Simulation summary

Crystal & Symmetry & Functional & Remark & ΔE_mix vs. R3m MgTe and R3m CdTe [meV atom⁻¹] \\
\hline
Mg5CdTe6 & Pm, No. 6 & r2SCAN+rVV10 & doubtful: it includes the strain energy of another functional's geometry & 0.707 \\